{"compound": "gallium monoselenide", "system": "isolated sheet", "method": "DFT (r2SCAN)", "electron affinity [eV]": 3.6}
{"compound": "diantimony trisulfide", "system": "isolated sheet, ΔL/L_0 = +2% along the in-plane direction orthogonal to a shortest lattice vector, other dimensions clamped", "method": "hybrid DFT (HSE06)", "electron affinity [eV]": 3.9}
{"compound": "MoWS4", "system": "sheet, +3% biaxial strain in its plane", "method": "DFT (LDA)", "electron affinity [eV]": 4.7}
{"compound": "MgP2SnS6", "system": "sheet, -0.8% biaxial strain in its plane", "method": "DFT-PBEsol", "electron affinity [eV]": 3.8}
{"compound": "MnBi₂Te₄", "system": "isolated sheet, isotropic in-plane strain of +2%", "method": "DFT-PBE", "electron affinity [eV]": 4.3}
{"compound": "InSe", "system": "sheet, -0.5% biaxial strain in its plane", "method": "AM05", "electron affinity [eV]": 4.3}
{"compound": "MoSeTe", "system": "isolated sheet", "method": "hybrid DFT (HSE06)", "remark": "doubtful", "electron affinity [eV]": 3.4}
{"compound": "ScGe₂SbS₅", "system": "isolated sheet", "method": "hybrid DFT (HSE06)", "remark": "doubtful: the run may have ended in a false, metastable or unconverged electronic or spin state", "electron affinity [eV]": 5.5}
{"compound": "CuGaBr₄", "system": "isolated sheet", "method": "DFT-PBEsol", "electron affinity [eV]": 4.8}
{"compound": "GeSb₂SeTe₃", "system": "isolated sheet", "method": "DFT-PBEsol", "remark": "doubtful", "electron affinity [eV]": 4.8}
{"compound": "Sb₄S₃SeTe₂", "system": "isolated sheet, uniaxially strained in-plane by -2.4%, normal to a shortest lattice vector", "method": "HSE06@PBE", "remark": "doubtful", "electron affinity [eV]": 4.2}
{"compound": "CrOBr", "system": "sheet", "method": "DFT (r2SCAN)", "electron affinity [eV]": 4.7}